Simulation summary

With r2SCAN, we obtain for hexagonal Zr$_2$HfC [P6$_3$/mmc] a C$_{33}$ of 224.7 GPa, a C$_{44}$ of 64.64 GPa, a VRH Poisson's ratio of 0.241, a polycrystalline longitudinal sound velocity of 5.298 km/s, an aggregate shear-wave velocity V$_S$ of 3.096 km/s and a Debye temperature from elastic constants of 386.5 K.

Calculations on HfTaNbC3 [I4mm] with PBEsol yield a C$_{33}$ of 689.4 GPa, a C$_{44}$ of 183.3 GPa, a VRH Poisson's ratio of 0.214, a polycrystalline longitudinal sound velocity of 7.070 km/s, an aggregate shear-wave velocity V$_S$ of 4.265 km/s and a Debye temperature from elastic constants of 624.8 K.